DFT results

Q: What does r²SCAN give for ZnSnF4 (P-1, no. 2)?
A: The formation energy per atom is -2.48 eV per atom.

Task: estimate the r2SCAN+rVV10 result for MgMo3S4 (P-1).
Answer: formation energy per atom -0.99 eV per atom

Task: estimate the r2SCAN+rVV10 result for CaC2-type lanthanum carbide.
Answer: formation energy per atom -0.33 eV per atom
In the lab, it shows a formation enthalpy of -17 kcal/mol (298 K).

Q: What does r²SCAN give for LaTh3N5 (Cm, no. 8)?
A: The formation energy per atom is -1.72 eV per atom.

Q: What does r²SCAN give for CsLiY2O4 (R3m)?
A: The formation energy per atom is -2.98 eV per atom.

Task: estimate the r2SCAN+D4 result for Ge2SeS (P21/m, no. 11).
Answer: formation energy per atom -0.25 eV per atom

Q: What does r²SCAN give for Y2SbTe (P4/mmm, no. 123)?
A: The formation energy per atom is -1.51 eV per atom.

Task: estimate the r2SCAN+rVV10 result for CsGeF3 (R3m, no. 160).
Answer: formation energy per atom -2.65 eV per atom